When an O atom (bonded to 1 Ga and 3 Zn; 3.95 Å from the defect) at an O vacancy (charge +2; the missing O was bonded to 1 In, 1 Ga and 1 Zn; nearest metals Ga at 2.3 Å, Zn at 2.4 Å, In at 2.5 Å, Ga at 2.7 Å and Zn at 3.2 Å) in amorphous In-Ga-Zn oxide (In:Ga:Zn = 1:3:6) is calculated with LAK on r²SCAN geometries (remark: such values missed their lab check; a learned potential made the glass), the ¹⁷O quadrupolar coupling constant C_Q is -0.97 MHz.
We ran transition-state theory on rev-vdW-DF2//r²SCAN+rVV10 on the etch step (*Si)(*SiH)2SiF + HCl(g) → (*Si)(*SiH)SiClF + *SiH2 (HCl breaking the Si-Si chain bond) on H/Si(110) at a coverage of one H on every top-layer Si atom (supercell cross-section 1.25 nm²) (remark: r2SCAN+rVV10 missed its lab check on barriers) and found that its base-10 logarithm of the reaction rate in s⁻¹ per unoccupied site, starting from the gaseous reactant at 1 Torr and 25 °C is -20.2, its base-10 logarithm of the reaction rate in s⁻¹ per unoccupied site, starting from the gaseous reactant at 1 Torr and 250 °C is -10.2, its base-10 logarithm of the reaction rate in s⁻¹ per unoccupied site, starting from the gaseous reactant at 1 Torr and 600 °C is -4.8, its log10(k/s⁻¹) for barrier crossing from the adsorbed state at 25 °C is -14.2 and its log10(k/s⁻¹) for barrier crossing from the adsorbed state at 250 °C is -3.0.
When a C_O center in quartz (silica) (P3221, No. 154) (charge-state-specific ground-state geometry) is calculated with r²SCAN (remark: the supercell may bias an open shell's anisotropy; not checked against measurements), the biaxial strain coefficient of the formation energy, (001) plane, tensile strain positive, charge state q = 0 is -46 meV/%, the dE_f/dε for uniaxial stress ∥ [100] (ε > 0 in tension, q = 0, min. over orientations) is -48 meV/% and the dE_f/dε for uniaxial stress ∥ [100] (ε > 0 in tension, q = 0, max. over orientations) is -5 meV/%.
When GeF3-H oxidation at the Ge-H bond (oxidant: H2O2, solvent: water) (3 additional explicit water molecules, 1 M etchant, stepwise oxidation) is calculated with DLPNO-CCSD(T)/CBS//B3LYP-D4 plus ωB97M-V/SMD solvation (remark: this method missed its lab check; in ωB97M-V/SMD it lies below a neighboring minimum, so is no barrier from that side), the relative free energy of the second transition structure (H transfer) at 25 °C, with the sum of the isolated reactants set to zero is 59.3 kJ mol⁻¹.
We ran optB88-vdW//r²SCAN+rVV10 on an inhibitor layer of aniline (bound by aniline + OH* → C6H6N* + H2O) on a-Ta2O5 with an OH site density of 4.7 sites/nm² (simulation cell cross-section 1.27 nm²) (remark: r2SCAN+rVV10 missed its lab check on layers' densities and losses; one patch of a glass that a learned potential made; the slab has a lower form) and found that its coverage-dependent reaction energy per added molecule (0 to 0.8 molecules per nm²) is -0.04 eV, its coverage-dependent reaction energy per added molecule (0.8 to 1.6 molecules per nm²) is -0.04 eV, its coverage-dependent reaction energy per added molecule (1.6 to 2.4 molecules per nm²) is -0.04 eV and its coverage-dependent reaction energy per added molecule (2.4 to 3.1 molecules per nm²) is -0.11 eV.
When the reaction C2H5O* → C2H4O + H* at a full inhibitor layer of ethanol (bound by EtOH → C2H5O* + ½ H2; 5.7 per nm²) on bare Ru(0001) slab (simulation cell cross-section 1.57 nm²) is calculated with transition-state theory on optB88-vdW//r²SCAN+rVV10 (remark: r2SCAN+rVV10 missed its lab check on layers' densities and losses; the loss may only thin the layer), the log10(r_net / s⁻¹) per site at 150 °C, competing reactions neglected is 4.8, the log10(r_net / s⁻¹) per site at 250 °C, competing reactions neglected is 7.2, the log10(r_net / s⁻¹) per site at 350 °C, competing reactions neglected is 8.6 and the log10(r_net / s⁻¹) per site at 450 °C, competing reactions neglected is 9.3.
When a Se_O center in monoclinic hafnium oxide (O site type: 3 × Hf at mean 2.08 Å, spin polarization 0 μB at q = +4 and 1 μB at q = +3, metastable minimum used for q = +4) is calculated with HISS (remark: it has rearranged away from the named sites; one charge is never the lowest (negative U); the host also self-traps holes; such barriers missed their lab check, and real ones can be far lower), the classical hole-capture energy barrier from the crossing of the configuration-coordinate curves, initial charge +3 is 0.02 eV and the Marcus barrier for hole capture in charge state +3 is 0.01 eV.
We ran r²SCAN on O on C's site in C (Fd-3m) (remark: the spin is unsure) and found that its unpaired electron number in the q = +2 state is 0.0, its unpaired electron number in the q = +1 state is 1, its unpaired electron number in the q = -1 state is 1, its unpaired electron number in the q = -2 state is 0.0, its O local moment for q = +1 (PAW sphere) is 0.07 μ_B and its O local moment for q = -1 (PAW sphere) is 0.09 μ_B.
When an In atom (bonded to 6 O; 3.03 Å from the defect) at interstitial H (charge +1; as a hydroxyl; nearest metals In at 2.5 Å, In at 2.6 Å, In at 2.7 Å, In at 2.9 Å and In at 3.0 Å) in amorphous In-Zn oxide (In:Zn = 5:1) is calculated with r²SCAN (remark: not checked against measurements; a learned potential made the glass; without the cell's charged background, about 0.2 eV higher per unit of positive charge; with the core hole its sign may differ), the In 1s binding energy shift without final-state effects, relative to the In average in the defect-free film is -0.27 eV and the initial-state contribution to the In 1s binding energy shift, referenced to the same atom with no defect present is -0.03 eV.
When the gas-phase dissociative ionization e⁻ + Sn(hmds)2 → Sn(hmds)⁺ + hmds + 2 e⁻ (hmds: bis(trimethylsilyl)amido) is calculated with r²SCAN-D4//ωB97X-D3(BJ) (remark: not checked against measurements), the thermochemical reaction threshold ΔE(0 K) is 8.87 eV.
When Ni-substituted m-phase ZrO2 (P21/c) with a Ni cation fraction of 6.25% and a compensating O-vacancy fraction of 3.12% (0 GPa, Zr30Ni2O62 quasirandom supercell, single configuration) is calculated with HSE (remark: not checked against measurements), the theoretical band gap Eg (counting any defect levels) is 4.46 eV.
When a Si_i center in corundum (alumina) (defects of charge +4 at 1×10²⁰ cm⁻³, no scattering by free electrons or holes, mean over crystal directions) is calculated with r²SCAN + T-matrix and Boltzmann transport (remark: this method missed its lab check on dopants that give free carriers; the defect's scattering is probably a little low), the κL at 200 K is 46.3 W/m·K, the κL at 400 K is 21.0 W/m·K and the κL at 600 K is 14.5 W/m·K.
When the aqueous equilibrium [Zr(OH)4(H2O)2] + H3PO4 ⇌ [Zr(HPO4)(OH)2(H2O)3] + H2O (ligand, in any protonation state: phosphate) is calculated with LC-ωPBE-D3(BJ)/SMD//B3LYP-D4 with no outer waters (remark: not checked against measurements, and ωB97M-V/SMD's mean absolute error on binding constants is 8.1 log units), the base-10 logarithm of the equilibrium constant at 25 °C is 11.2.
When the reaction CH3CHOH* → CH2CHOH* + H* on Ni(111) is calculated with optB88-vdW//rev-vdW-DF2 (remark: the same calculation in rev-vdW-DF2 missed its lab check), the forward barrier Ea,fwd, referenced to the adsorbed reactant is 0.63 eV.
When double-layer MoSSe with AbA BcB stacking order and Se-terminated outer surfaces (planes Se, Mo, S, S, Mo, Se) (site order bottom to top, uppercase = anion, E_ext = D/ε0 along +z (up), fixed ions) is calculated with rev-vdW-DF2 (remark: not checked against measurements), the clamped-ion out-of-plane polarizability per unit area over ε_0 (derivative of the potential step with respect to the field) is 10.93 Å.
We ran harmonic transition-state theory on r²SCAN+rVV10//rev-vdW-DF2 on the reaction SiH3N(CH3)2* → N(CH3)2* + SiH3* on Si-terminated PtSi(011) (axes b < a < c) (remark: the same calculation in rev-vdW-DF2 missed its lab check on barriers) and found that its log₁₀ of the forward rate constant kf (s⁻¹) at 200 °C is 7.8, its log₁₀ of the forward rate constant kf (s⁻¹) at 300 °C is 8.6, its log₁₀ of the forward rate constant kf (s⁻¹) at 400 °C is 9.2, its log10 of the backward rate constant in site⁻¹ s⁻¹ at 300 °C and unit coverages is -0.6 and its log10 γ at 300 °C, γ = reaction probability per gas-surface collision is 0.0.